{"formula": "MgCdZnS3", "sg": "R3m", "case": "+2% uniaxial strain along [11-20]", "xc": "HSE12s", "calculated bandgap energy [eV]": 2.92}
{"formula": "SrMg6In2", "sg": "P4/mmm", "xc": "HSE06", "atomic volume [Å^3/atom]": 26.1}
{"formula": "Sc2SbBi", "sg": "P63/mmc", "case": "+1.5% biaxial strain in the (0001) plane, other dimensions held", "xc": "rSCAN", "density of states within about 0.2 eV of the Fermi energy [states/eV per atom]": 0.188}
{"formula": "Ti3Mg2", "sg": "R-3m", "xc": "PBEsol", "remark": "without LO-TO splitting", "highest-frequency Γ mode without LO–TO splitting [cm^-1]": 316}